At the ωB97M-V/SMD//B3LYP-D4 level, the aqueous cleavage of the Zr-O bond of ZrF3-OSi(OH)3 (a cluster model of a silicate of Zr) by F⁻ (3 further explicit waters, etchant at 1 mol/L, a path on which the metal first binds the new group) (remark: this method missed its lab check; no saddle was found, so a constrained structure stands in for it; includes the metal's uptake of water; the metal may hold too few waters; forms with a further bridge, which can be much lower, were left out) shows a ΔG(separated reactants → Zr-O cleavage TS3) at 25 °C of -56.5 kJ mol⁻¹.
According to LDA + Kubo-Greenwood on PBEsol geometries, Ir30Ta45N25 (amorphous) (prepared by melt quenching, static atoms) (remark: the same calculation in r2SCAN missed its lab check on glasses; a learned potential made the glass) has a ρ_0 of 221 μΩ·cm.
According to r2SCAN ΔSCF on r2SCAN+rVV10 geometries, a surface Ti atom (bonded to 5 O, and to O of the adsorbate; 0.7 Å below the adsorbate-free surface's top heavy atom) beside intact adsorbed acetone on TiO2(101) (anatase, clean surface) (adsorbate coverage of 0.86 per nm²) (remark: its calibration, in a metal, may not carry over; less sure for a transition metal in a compound) has a Ti 2p3/2 binding energy (referenced to the vacuum level of the adsorbate-free surface, calibrated to one measured line) of 463.47 eV.
At the rev-vdW-DF2//r2SCAN+rVV10 level, the removal of one surface atom as NO(g) on clean (100) surface of cubic TaN after uptake of 5.2 O atoms/nm² (surface unit cell of 0.77 nm²) (remark: not checked against measurements; a rebuilt layer, which a real surface needn't reach; an upper bound; r2SCAN+rVV10's magnetism here may be an artefact; the starting surface has a lower form) shows an energy of removal at the most favourable site found, using surface ligands where any are needed of 8.35 eV.
According to r2SCAN ΔSCF on HSE06+D3(BJ) geometries, an O atom (bonded to 3 Hf at 1.98 to 2.20 Å; 2.4 Å from the defect's centre; 2.6 Å into the amorphous HfO2 from the interface) at an O dangling bond (backed by three Hf) (charge -1; 1.6 Å into the amorphous HfO2 from the interface) in a stack of a-HfO2 on monolayer WS2 (remark: atoms' shifts narrowly missed their lab check; one small model of the interface) has an O 1s BE shift (reference: mean peak position inside the amorphous HfO2, defect absent) of -0.64 eV.
According to ωB97M-V/SMD//B3LYP-D4, aqueous-phase Si–O bond scission by H3PO4 + H3O⁺ in the SiO2 model cluster Si(OSiH3)2F-OSiH3 (explicit solvation by 3 extra waters, 1 molar etchant in preassociated form, associative channel) (remark: this method missed its lab check) has a ΔE‡_elec(gas) contribution to ΔG‡ (25 °C) of 4.2 kJ mol⁻¹, an implicit solvation term in ΔG‡ (25 °C) of -17.1 kJ mol⁻¹, a zero-point component ΔE_ZPE of the Gibbs activation energy at 25 °C of 15.4 kJ mol⁻¹ and a ΔH‡_thermal (25 °C, excl. ZPE) of -4.2 kJ mol⁻¹.
According to rev-vdW-DF2, CF3 on Rh(100) (remark: this method missed its lab check) has a ΔE_f (vs. HF(g), CH4(g), H2(g)) of 2.06 eV.
According to r2SCAN+rVV10, the band of the O-H stretch of OH bonded to three La (3 modes per cell) at the reacting site after the step O-H* + MoO2Cl2 → O-MoO2Cl* + HCl on hydroxyl-covered (0001) facet of hexagonal-phase La2O3 (10.0 OH/nm²) (1.2 nm² supercell) (remark: such values missed their lab check in r2SCAN+rVV10; one of several forms of this termination; the product may have lower forms) has an intensity-weighted centroid of the harmonic frequencies of 3784 cm-1, an anharmonic vibrational frequency in the Morse approximation of 3596 cm-1 and an ω_harm (D in place of H) of 2754 cm-1.
According to ωB97M-V/SMD//B3LYP-D4 with no outer waters, [Mo(C2H3O2)(OH)3(H2O)2] in water (distorted octahedral, triplet, ligand bound by 1 carboxyl O; ligand, in any protonation state: acetate) has an IAO net charge q(Mo) of 1.69 e, an intrinsic atomic orbital charge on the acetate ligand of -0.60 e, a mean net charge per inner-sphere water molecule in the intrinsic atomic orbital basis of 0.16 e, a ⟨q_IAO⟩ of the OH ligands of -0.47 e, an IAO charge on the most positive H of 0.443 e and a spin population at the Mo center of 1.90.
At the LAK on r2SCAN geometries level, an O atom (bonded to 4 In at 2.11 to 2.35 Å) in amorphous multicomponent oxide with In, Ga and Zn cations in a mole ratio of 10:1:1 (quenched sample no. 6, free of defects) (remark: such values missed their lab check; a learned potential made the glass) shows a ¹⁷O C_Q of 3.12 MHz.
At the PBEsol on HSE06 geometries level, the (Al_Hf + Y_Hf) complex in ordered Hf0.5Zr0.5O2 (space group Pc, monoclinic) (polar orthorhombic phase, Hf and Zr in alternate (001) planes, charge -1, spin 1/2, about C1 symmetry, nucleus: Al with 6 O at 1.90 to 2.01 Å, part of the defect, 1.9 Å from the atom with the most spin) (remark: this charge is never the stable one; the isotropic part lacks core polarization) shows an a_iso(²⁷Al) of -24.7 MHz and a ²⁷Al anisotropic hyperfine constant b (A∥ = a + 2b) of 0.81 MHz.
At the r²SCAN level, O on As's site at the As core of the perfect 60° dislocation in GaAs (space group F-43m, cubic) (Burgers vector 1/2⟨110⟩, line along ⟨110⟩, glide plane (111), core structure: glide set, with a 5/7 ring and a single period, one defect per 16.0 Å of line) (remark: not checked against measurements) shows a charge transition level ε(+1/-1) in the bulk, relative to the VBM of 0.72 eV.
According to LDA on r2SCAN+rVV10 geometries, a free-standing (001) slab of polar orthorhombic (Pca21) ZrO2 with 6 cation layers (polar axis along c, 1×2 supercell, positive face with 2 added OH⁻ and negative face with 2 added H⁺, 1 substitutional La on Zr and 1 substitutional F on O per 53 Å² cell, dopants in the outermost cation plane on the negative side) (remark: not checked against measurements) has a lanthanum dissolution energy (hexagonal La2O3 + HF in, monoclinic ZrO2 + H2O out) of -2.783 eV per La.
At the r2SCAN with semicore states level, an O atom (bonded to 3 In and 1 Zn at 2.04 to 2.40 Å) in amorphous indium zinc oxide with an atomic In:Zn ratio of 1:2 (quenched sample no. 4, free of defects) (remark: such values missed their lab check; a learned potential made the glass) shows a ¹⁷O C_Q of 4.54 MHz.
At the PBEsol on r2SCAN+rVV10 geometries level, Zr-for-Hf substitution at the (110)-plane 180° ferroelectric domain wall in o-phase (Pca2_1) HfO2 (DW with inverted tetragonal pattern and registered polar layers, defect charge 0, at (0, 0, 0) in non-polar parent-cell coordinates, wall area per defect 73 Å²) (remark: not checked against measurements) shows a domain-wall binding energy of the defect (positive = bound) of 0.000 eV and an abs(E_domain 1 − E_domain 2) of the defect of 0.001 eV.
At the r2SCAN+rVV10 level, a shorted capacitor of tetragonal (P4mm) KNbO3 (001) between TiN(001) electrodes (17 cation planes thick, ending in KO, rock-salt TiN strained to fit the film, started as one domain, polarity named as it started) (remark: not checked against measurements; the electrode is strained by up to 6.0%; the film split into two opposed domains, so its polarization and field are only means; carriers spilled into the film in r2SCAN+rVV10, so barriers and fields reflect a pinned band edge, not the interface; rough, as the potential in the film isn't linear) shows a mid-film electric displacement of 8.6 μC cm⁻².